Calculated properties

r2SCAN+rVV10 gives HfTa2Te2 (I4mm) a B$_0$ of 64 GPa.

r²SCAN gives Ti$_2$HfN$_3$ (Immm) a B$_0$ of 280 GPa.

r²SCAN gives TiFe3Si2 (P-3m1) a B$_0$ of 257 GPa.

r²SCAN gives WRe2N (P-6m2) a B$_0$ of 395 GPa.

r²SCAN predicts that Sn$_4$CuMn (P4/mcc) has a B$_0$ of 57 GPa.

r²SCAN predicts that Rh$_3$Fe$_3$Mn$_2$ (P$\bar{4}$m2) has a B$_0$ of 167 GPa.

r²SCAN gives Ba2LaCu3O7 (Pmmm) a B$_0$ of 125 GPa.

r2SCAN+rVV10 predicts that In$_3$SbSe$_2$ (I4/mmm) has a B$_0$ of 60 GPa.

r2SCAN+rVV10 predicts that Pd2HfSe2S4 (P-3m1) has a B$_0$ of 39 GPa.

GGA-PBEsol gives Ga$_4$BeNiNa$_2$As$_3$ (R3m) a B$_0$ of 52 GPa.

r²SCAN gives Ag4HgP12 (P21/c) a B$_0$ of 62 GPa.

r²SCAN predicts that SnSi$_2$N$_2$ (Cmc2$_1$) has a B$_0$ of 101 GPa.

r²SCAN gives Sr5La2Bi2MgAlO9 (Cmmm) a B$_0$ of 62 GPa.

r2SCAN+U+rVV10 predicts that CuBa$_2$F$_6$ (Cmce) has a B$_0$ of 68 GPa.

r2SCAN+rVV10 gives Be$_{11}$SrAs$_2$P$_6$ (I$\bar{4}$m2) a B$_0$ of 88 GPa.

r2SCAN+rVV10 predicts that Be$_2$PH (Pm) has a B$_0$ of 78 GPa.

r2SCAN+rVV10 gives Sn$_2$HfPb$_3$O$_9$ (P$\bar{3}$) a B$_0$ of 48 GPa.

r²SCAN predicts that Al$_2$MgSiN$_4$ (Pc) has a B$_0$ of 199 GPa.

GGA-PBEsol predicts that PbPdTi (Pnma) has a B$_0$ of 118 GPa.

r²SCAN predicts that Mg$_2$Ag$_6$CaGe$_4$O$_{12}$ (C2/m) has a B$_0$ of 124 GPa.

r²SCAN gives CoGaAs (F-43m) a B$_0$ of 135 GPa.

r²SCAN predicts that Al$_2$Zn$_2$Nd (I4/mmm) has a B$_0$ of 86 GPa.

r²SCAN predicts that sodium tetrafluoroberyllate (Na$_2$BeF$_4$) (Ama2) has a B$_0$ of 44 GPa.

r²SCAN predicts that BiPd (P6$_3$/mmc) has a B$_0$ of 100 GPa.